crystal, symmetry, case, functional, E_RPBE(compound) − E_RPBE(competing-phase mixture) [meV per atom]
Zr5TiN6, P-3m1, compare: mixture, RPBE against the same mixture relaxed again, 26